LDA gives ZrSiS (P4/nmm, #129) (+0.5% isotropic strain within the (001) plane) a strain perpendicular to the (001) plane of -0.370 %.
PBEsol predicts that AlGaB4N6 (Pm) (-2% biaxial strain in the (001) plane) has a mean atomic volume of 7.2 Å³/atom.
LDA predicts that h-BN (P63/mmc) (+1.5% uniaxial strain along [0001]) (remark: doubtful) has a reciprocal of the direction-averaged inverse hole effective mass of 1.099 m_e.
r2SCAN predicts that Ta2Cr2CN3 (C2/m, #12) (remark: doubtful: it includes the strain energy of another functional's geometry) has a formation energy from the elements of -0.63 eV atom⁻¹.
r2SCAN predicts that cubic Ti2C has a B_0 of 149 GPa.
WC gives PdAu7 (Cmmm, #65) a formation energy from the elements of -0.03 eV atom⁻¹.
HSE06@PBE predicts that GeSi3O8 (C2/m) (+0.75% biaxial strain in the (100) plane) has a calculated electronic band gap of 5.76 eV.
MACE-MPA-0 (machine-learned potential) gives Ag2InGaTe4 (Ama2, #40) a formation energy from the elements of -0.28 eV atom⁻¹.
PET-OMat-S (machine-learned potential) predicts that IrRh2Al (P4/mmm, #123) has a B_0 of 228 GPa.
PBEsol gives GaAlP2 (Pmn21, #31) (-3% isotropic strain within the (001) plane) a mean atomic volume of 19.6 Å³/atom.
PET-OMat-S (machine-learned potential) predicts that Ti3TaSi8 (Cm, #8) has a mean atomic volume of 14.6 Å³/atom.
PBE+U gives NaFeF3 (Cmcm) a magnetic moment of 0.80 μB per atom.
LDA gives Cd4HgZnS6 (Cm) (at 1 GPa) an electron effective mass m* of 0.08 m_e.
PBE gives Cs2PtCl6 (Fm-3m, #225) (uniaxial ε_[001] = +1.5%, ε_⊥ = 0) a strain energy per atom of 0.325 meV atom⁻¹ and a uniaxial stress (+ tensile, − compressive) of 0.207 GPa.
PBEsol predicts that B2 HfCo (Pm-3m) (remark: without LO-TO splitting) has an ω_max(Γ) of 176 cm^-1.
HSE06@PBE predicts that rock-salt BaTe has a calculated electronic band gap of 2.30 eV.
PBE gives Sr2HfSnO6 (P4/m, #83) (+1.6% axial strain in the [100] direction) (remark: doubtful) an electron effective mass m* of 0.37 m_e.
PBE gives Dion–Jacobson layered perovskite CsCa2Nb3O10 (P4/mmm, #123) a density of 4.503 g/cm^3, an average distance from each atom to its closest neighbor of 2.081 angstrom, an a of 3.945 angstrom, a unit cell dimension c of 15.44 angstrom and an average Cs-site bond length (8 nearest neighbors) of 3.255 angstrom.
PBE+D3(BJ) predicts that ZrSnP2I2 (Pm, #6) has a formation energy from the elements of -0.49 eV atom⁻¹.
EAM (force field) predicts that CsCl-type CuZr (-1.5% isotropic strain within the (111) plane) has a mean atomic volume of 16.4 Å³/atom.
PBE predicts that Co (Fm-3m, #225) has a magnetic moment of 1.61 μB per atom. Measurements on it find a saturation moment per atom of 1.7 μB (fcc, approximate value).
PBEsol gives Sn3Ge3Si2 (P3m1, #156) (+1% biaxial strain parallel to (11-20), zero out-of-plane strain) an average distance from each atom to its closest neighbor of 2.545 angstrom, a shortest Si nearest-neighbour distance of 2.389 angstrom and a longest Si bond length in the first coordination shell of 2.598 angstrom.
GLLB-SC gives PbHg3Zn2S6 (P3m1, #156) an electron effective mass m* of 0.15 m_e.
PBE+D3 predicts that a two-dimensional structure of GeC (+0.8% uniaxial strain along the shortest lattice vector) has an electron affinity of 2.46 eV.
PBEsol predicts that Ta2NbWAl12 (Pmmm, #47) (5 GPa) has a longest W bond length in the first coordination shell of 2.814 angstrom and a relative change in volume ΔV/V_0 of -3.265 %.
AM05 gives a two-dimensional structure of HfSnSe2Te2 a DOS near E_F (about ±0.2 eV) of 0.260 states/eV per atom.
PBEsol predicts that Mg2Zn3O5 (R3m, #160) has an a of 3.232 angstrom, a unit cell dimension c of 39.31 angstrom, a density of 4.549 g/cm^3 and an average distance from each atom to its closest neighbor of 1.970 angstrom.
r2SCAN predicts that Li2TaNbO6 (C2, #5) (+1% isotropic strain within the (100) plane) has a calculated minimum direct band gap of 4.338 eV.
PBEsol gives Li3Sb (Fm-3m) (-2.4% biaxial strain in the (111) plane) an electron effective mass m* of 0.37 m_e.
PBE+D3(BJ) gives ReSTe (P-6m2, #187) (8 GPa) an a of 3.204 angstrom, a unit cell dimension c of 12.12 angstrom, a density of 10.66 g/cm^3, an average distance from each atom to its closest neighbor of 2.534 angstrom, a shortest Re nearest-neighbour distance of 2.382 angstrom and a longest Re bond length in the first coordination shell of 2.686 angstrom.
LDA predicts that Sc2YAlN4 (C2/m, #12) (remark: doubtful: the gap is so narrow that the bands may be crossed or inverted) has a calculated minimum direct band gap of 1.025 eV.
LDA gives Bi (Pmma, #51) (remark: doubtful) a DOS near E_F (about ±0.4 eV) of 0.537 states/eV per atom.